Simulation summary

Zn6Pt2Ir in C2/m, #12 / DFT (r2SCAN) / unscreened free-electron (Drude) plasma energy: 6.00 eV / unscreened plasma energy (minimum over polarisation directions): 4.94 eV / lowest plasmon frequency: 15.71 eV / plasmonic quality factor −ε1/ε2 at 633 nm: 0.34 / solar absorptance at zero transmittance: 35 % / T_lum (film thickness 10 nm): 27 %
ordered Ba0.5Ca0.5Al2 in P-3m1, #164 / DFT (r2SCAN) / unscreened free-electron (Drude) plasma energy: 4.19 eV / unscreened plasma energy (minimum over polarisation directions): 3.43 eV / lowest plasmon frequency: 11.72 eV / plasmonic quality factor −ε1/ε2 at 633 nm: 0.40 / solar absorptance at zero transmittance: 34 % / T_lum (film thickness 10 nm): 25 %